{"formula": "cubic Sr₃Pt₄Ga₄", "sg": "I4̄3m, no. 217", "xc": "DFT (r2SCAN)", "reflectivity (450 nm) [%]": 36, "reflectivity (550 nm) [%]": 45, "reflectivity (633 nm) [%]": 50, "reflectivity (650 nm) [%]": 50}